rev-vdW-DF2//r²SCAN+rVV10 run on amorphous HfO2 surface with an OH density of 6.7 nm⁻², reaction C5H7O2* + H2O → Hacac + OH* at a full inhibitor layer of acetylacetone (enol) (bound by Hacac + OH* → C5H7O2* + H2O; 3.3 per nm²), cell footprint 1.19 nm² (remark: r2SCAN+rVV10 missed its lab check on layers' densities and losses; one patch of a glass that a learned potential made; the gaseous product is hardly bound there) finished: reaction energy to the adsorbed products, relative to the separated reactants = 1.10 eV
r²SCAN+rVV10 run on clean (100) surface of TiN, Mo(CO)6 adsorbed on a full inhibitor layer of acetylacetone (enol) (bound by Hacac → C5H7O2* + ½ H2; 3.4 per nm²), less one molecule per cell,, cell footprint 1.78 nm² finished: closest C···H contact, C of the molecule to H of an inhibitor = 2.42 Å, precursor Mo height relative to the top of the undisturbed layer (highest heavy atom) = 2.3 Å, Q_Bader(adsorbate) = -0.11 e